We ran r²SCAN-D4//ωB97X-D3(BJ) on gaseous C6H5F (name: fluorobenzene) and found that its adiabatic ionization energy is 8.92 eV. When gaseous AsHBr2 (name: dibromoarsine) is calculated with ωB97M-V//ωB97X-D3(BJ) (remark: not checked against measurements), the adiabatic ionization energy is 9.66 eV, the vertical electron affinity is 0.34 eV, the adiabatic electron affinity is 1.91 eV and the anion vertical detachment energy is 3.94 eV. When gaseous W(CO)(NO) (name: carbonyl(nitrosyl)tungsten) is calculated with r²SCAN-D4//ωB97X-D3(BJ) (remark: not checked against measurements; a ground state's spin is unsure), the adiabatic ionization energy is 7.51 eV. When gaseous BH2(NEtMe) (name: (ethylmethylamino)borane) is calculated with CCSD(T)//ωB97X-D3(BJ) (remark: not checked against measurements), the adiabatic ionization energy is 9.13 eV. We ran CCSD(T)//ωB97X-D3(BJ) on gaseous IrI3 (name: iridium triiodide) (remark: not checked against measurements; a ground state's spin is unsure) and found that its adiabatic ionization energy is 8.10 eV and its adiabatic electron affinity is 3.61 eV. We ran CCSD(T)//ωB97X-D3(BJ) on gaseous Ir(CO)(CNMe) (name: carbonyl(methyl isocyanide)iridium) (remark: not checked against measurements; a ground state's spin is unsure; the ion may have a lower form) and found that its adiabatic ionization energy is 7.47 eV. When gaseous GeCl(C2H4) (name: chloro(ethylene)germanium) is calculated with ωB97M-V//ωB97X-D3(BJ) (remark: not checked against measurements), the adiabatic ionization energy is 7.00 eV. When gaseous Ni(EtCp) (name: (ethylcyclopentadienyl)nickel) is calculated with B2GP-PLYP-D3(BJ)//ωB97X-D3(BJ) (remark: this method's mean absolute error is over its lab check's limit; a ground state's spin is unsure), the adiabatic ionization energy is 7.18 eV. When gaseous Ta(OMe) (name: methoxotantalum) is calculated with CCSD(T)//ωB97X-D3(BJ) (remark: not checked against measurements; spin-contaminated; a ground state's spin is unsure), the adiabatic ionization energy is 6.64 eV. We ran ωB97M-V//ωB97X-D3(BJ) on gaseous GeH(NCMe) (name: (acetonitrile)hydridogermanium) (remark: not checked against measurements) and found that its adiabatic ionization energy is 6.01 eV. When gaseous WO(NH2) (name: amidooxotungsten) is calculated with CCSD(T)//ωB97X-D3(BJ) (remark: not checked against measurements; a ground state's spin is unsure), the adiabatic ionization energy is 7.68 eV, the adiabatic electron affinity is 1.31 eV and the anion vertical detachment energy is 1.33 eV. When gaseous ZnEtCl (name: chloro(ethyl)zinc) is calculated with PBE0-D3(BJ)//ωB97X-D3(BJ) (remark: not checked against measurements), the adiabatic ionization energy is 9.40 eV, the adiabatic electron affinity is 0.23 eV and the anion vertical detachment energy is 1.24 eV. We ran ωB97M-V//ωB97X-D3(BJ) on gaseous c-C4H2F4 (name: 3,3,4,4-tetrafluorocyclobutene) (remark: not checked against measurements) and found that its adiabatic ionization energy (the cation is rearranged) is 10.41 eV and its anion vertical detachment energy is 0.86 eV. We ran r²SCAN-D4//ωB97X-D3(BJ) on gaseous CrOBr (name: bromooxochromium) (remark: not checked against measurements; a ground state's spin is unsure) and found that its adiabatic ionization energy is 9.01 eV. When gaseous Mo (name: molybdenum atom) is calculated with ωB97M-V//ωB97X-D3(BJ) (remark: not checked against measurements), the adiabatic ionization energy is 6.91 eV. When gaseous ZnMeBr (name: bromo(methyl)zinc) is calculated with B2GP-PLYP-D3(BJ)//ωB97X-D3(BJ) (remark: not checked against measurements), the adiabatic ionization energy is 10.08 eV, the adiabatic electron affinity is 0.23 eV and the anion vertical detachment energy is 1.29 eV. When gaseous ZnCl2(py) (name: dichloro(pyridine)zinc) is calculated with PBE0-D3(BJ)//ωB97X-D3(BJ) (remark: not checked against measurements), the adiabatic ionization energy is 9.35 eV, the vertical electron affinity is 0.64 eV, the adiabatic electron affinity is 1.12 eV and the anion vertical detachment energy is 1.45 eV. We ran PBE0-D3(BJ)//ωB97X-D3(BJ) on gaseous GeHF2Cl (name: chlorodifluorogermane) (remark: not checked against measurements) and found that its adiabatic ionization energy is 11.96 eV, its adiabatic electron affinity is 1.06 eV and its anion vertical detachment energy is 3.18 eV. We ran PBE0-D3(BJ)//ωB97X-D3(BJ) on gaseous RuEt(CO) (name: carbonyl(ethyl)ruthenium) (remark: not checked against measurements; a ground state's spin is unsure) and found that its adiabatic ionization energy (the cation is rearranged) is 7.03 eV, its adiabatic electron affinity is 0.76 eV and its anion vertical detachment energy is 0.78 eV. When gaseous GeH2Br2 (name: dibromogermane) is calculated with CCSD(T)//ωB97X-D3(BJ) (remark: not checked against measurements), the adiabatic ionization energy is 10.18 eV, the adiabatic electron affinity is 1.18 eV and the anion vertical detachment energy is 2.89 eV. We ran PBE0-D3(BJ)//ωB97X-D3(BJ) on gaseous CHFI (name: fluoroiodomethyl radical) and found that its adiabatic ionization energy is 8.17 eV. We ran ωB97M-V//ωB97X-D3(BJ) on gaseous CoCl2(PH3) (name: dichloro(phosphine)cobalt) (remark: not checked against measurements; a ground state's spin is unsure) and found that its adiabatic ionization energy is 9.35 eV. We ran ωB97M-V//ωB97X-D3(BJ) on gaseous CF3CFCF2CF3 (remark: not checked against measurements) and found that its adiabatic ionization energy (the cation is rearranged) is 9.36 eV. When gaseous FeCp (name: (cyclopentadienyl)iron) is calculated with B2GP-PLYP-D3(BJ)//ωB97X-D3(BJ) (remark: this method's mean absolute error is over its lab check's limit; a ground state's spin is unsure), the adiabatic ionization energy is 6.67 eV. When gaseous RhF(NH2) (name: amidofluororhodium) is calculated with ωB97M-V//ωB97X-D3(BJ) (remark: not checked against measurements; a ground state's spin is unsure), the adiabatic ionization energy is 9.16 eV, the vertical electron affinity is 1.82 eV and the adiabatic electron affinity is 1.97 eV. When gaseous SiH2(dmae) (name: (2-dimethylaminoethoxo)dihydridosilicon) is calculated with ωB97M-V//ωB97X-D3(BJ) (remark: not checked against measurements), the adiabatic ionization energy is 4.32 eV. We ran ωB97M-V//ωB97X-D3(BJ) on gaseous Sn(GeH3)Cl2 (name: dichloro(germyl)tin) (remark: not checked against measurements) and found that its adiabatic ionization energy is 7.52 eV. We ran ωB97M-V//ωB97X-D3(BJ) on gaseous Ta(CF3)Cl3 (name: trichloro(trifluoromethyl)tantalum) (remark: not checked against measurements) and found that its adiabatic ionization energy (the cation is rearranged) is 6.78 eV. When gaseous SiI4 (name: silicon tetraiodide) is calculated with PBE0-D3(BJ)//ωB97X-D3(BJ) (remark: not checked against measurements), the adiabatic ionization energy (the cation is rearranged) is 8.97 eV, the vertical electron affinity is 1.04 eV, the adiabatic electron affinity is 1.86 eV and the anion vertical detachment energy is 2.74 eV. When gaseous Ta(NtBu) (name: (tert-butylimido)tantalum) is calculated with r²SCAN-D4//ωB97X-D3(BJ) (remark: not checked against measurements; a ground state's spin is unsure), the adiabatic ionization energy is 6.64 eV. When gaseous PdI (name: palladium monoiodide) is calculated with CCSD(T)//ωB97X-D3(BJ) (remark: not checked against measurements; includes a large, rough spin-orbit shift; a ground state's spin is unsure), the adiabatic ionization energy is 8.67 eV. We ran PBE0-D3(BJ)//ωB97X-D3(BJ) on gaseous WI5 (name: tungsten pentaiodide) (remark: not checked against measurements; a ground state's spin is unsure; the ion may have a lower form) and found that its adiabatic ionization energy is 7.81 eV.